| Compound | Space group | Case | Theory | Surface energy [J/m2] |
|---|---|---|---|---|
| ordered YP$_{0.8}$Sb$_{0.2}$ (11$\bar{2}$0) | R$\bar{3}$m | film 4.0 angstroms in thickness | PET-OMat-S (machine-learned potential) | 1.08 |